DFT results

PW91 predicts that CaIn [No. 221] has a density of states within about 0.2 eV of the Fermi level of 0.491 states/eV per atom and a mean Fermi velocity of 8.916 10⁵ m/s.
PBEsol predicts that NaNbN2 [R-3m] (+3% biaxial strain in the (0001) plane, other dimensions held) has a calculated band gap of 1.14 eV.
SevenNet-0 (machine-learned potential) gives Li₄CTe₆O [No. 189] a volume of 23.9 Å³ per atom.
WC gives La₂CrO₆ [No. 121] (-1.5% biaxial (001) strain at constant perpendicular cell length) an energy relative to the unstrained cell of 5.051 meV/atom and a mean in-plane stress, positive in tension of -3.575 GPa.
r²SCAN gives cubic antiperovskite Ba₃NSb [No. 221] a volume of 33.5 Å³ per atom.
SevenNet-0 (machine-learned potential) predicts that RuTaO₄ [No. 14] has a lowest optical phonon at the zone centre (negative if imaginary) of -55.89 cm⁻¹.
r²SCAN gives Al₂Cu [No. 12] ((001) plane strained biaxially by -0.5%) a lattice constant a of 13.75 Å, a lattice constant b of 2.758 Å, a lattice constant c of 4.668 Å, a density of 4.623 g/cm³, a mean distance to the nearest neighbour of 2.597 Å and a shortest distance from Al to its first shell of neighbours of 2.582 Å. Experiment gives unstrained Al2Cu (I4/mcm) a density of 4.35 g/cm³.
PBE gives Ge₃HfF₁₀ [No. 47] a density of 5.575 g/cm³, a mean distance to the nearest neighbour of 2.260 Å, a lattice constant a of 3.684 Å, a lattice constant b of 6.550 Å, a lattice constant c of 7.236 Å and a mean distance from the Ge site to its first shell of neighbours of 2.589 Å.